compound  system  method  calculated smallest direct gap [eV]
Ag2BrI  2D sheet, bilayer, 180° twist, I on top of Br  DFT-LDA  1.070